| formula | system | functional | remark | initial-state O 1s binding-energy shift (relative to its element's mean in the defect-free film) [eV] | initial-state O 1s binding-energy shift (relative to the same atom without the defect) [eV] |
|---|---|---|---|---|---|
| amorphous indium-gallium oxide (3:1 In:Ga) | O atom (bonded to 2 In and 1 Ga; 3.18 Å from the defect) at interstitial H (charge -1; as H on metal; nearest metals In at 1.7 Å, Ga at 2.3 Å, In at 3.0 Å, Ga at 3.2 Å and Ga at 3.2 Å) | r²SCAN | not checked against measurements; a learned potential made the glass; the structure isn't a minimum in HSE06; usually not the lowest form at this charge; includes a lasting rearrangement of the glass; without the cell's charged background, about 0.2 eV higher per unit of positive charge; with the core hole its sign may differ | -0.07 | 0.08 |